At the SCAN level, V_Ta^{×} in Ta2Nb2Mn [I4/mmm] (periodic cell with 25 atoms) shows an average DOS within approximately ±0.4 eV of the Fermi level of 0.964 states/eV per atom.